Simulation summary

When LaRh3Ga2 (No. 191) is calculated with DFT-PBE, the net magnetic moment is 0.00 μB per atom.
When Pb2SnF6 (No. 14) is calculated with r²SCAN+rVV10, the net magnetic moment is 0.00 μB per atom.